Computed values

r2SCAN molecular dynamics predicts that the recoil ejection of TiH from the surface of pristine TiN(100) after an uptake of 8.4 H atoms nm⁻² (TiH launched outward along the surface normal with 8.8 eV, all its atoms moving at one velocity, 4 Ti-N and 1 Ti-H surface bonds, Ti 2.78 Å below the highest atom, 0.71 nm² cell at 0 K, single run) has a force pulling the TiH back (at 108.99 fs) of 0.50 eV/Å, a force pulling the TiH back (at 138.99 fs) of 0.34 eV/Å, a force pulling the TiH back (at 174.99 fs) of 0.25 eV/Å and a force pulling the TiH back (at 216.99 fs) of 0.16 eV/Å.